DFT results

We ran MACE-MPA-0 (machine-learned potential) on Ag4TeSe (P4mm) and found that its GH is 7.92 GPa, its E_Hill is 20.36 GPa, its second-order elastic constant C11 is 42.54 GPa, its second-order elastic constant C12 is 16.12 GPa, its second-order elastic constant C13 is 6.40 GPa and its second-order elastic constant C33 is 17.47 GPa.
When chalcopyrite silver indium sulfide (#122) (uniaxial [100] strain of +2%, laterally clamped) is calculated with SevenNet-0 (machine-learned potential), the lowest zone-center optical phonon frequency (negative if imaginary) is 34.31 cm^-1.